1. CaAg2TiO4 [C2/c]: HSE06 calculated minimum direct band gap 3.31 eV, calculated Eg^SOC 3.09 eV, density 5.42 g/cm³, signed distance to the hull of all other phases (positive above) 27 meV atom⁻¹
2. Li8Ge2TeSe7 [No. 6]: HSE06 calculated minimum direct band gap 2.67 eV, calculated Eg^SOC 2.54 eV
3. Pb2HfO6 [Pbcn]: r2SCAN calculated minimum direct band gap 1.12 eV
4. NaAlP2 [No. 19]: HSE06 calculated minimum direct band gap 2.19 eV, density 2.05 g/cm³, signed distance to the hull of all other phases (positive above) 61 meV atom⁻¹